Calculated properties

Formula  Symmetry  Method  Density of states within about 0.2 eV of the Fermi energy [states/eV per atom]  Shear modulus (VRH average) [GPa]  Young's modulus (Voigt–Reuss–Hill average) [GPa]  Elastic constant C11 [GPa]  Elastic constant C12 [GPa]  Elastic constant C13 [GPa]
tetragonal Al5PdY  #123  HSE06  0.269  66.25  161.4  203.8  21.06  51.66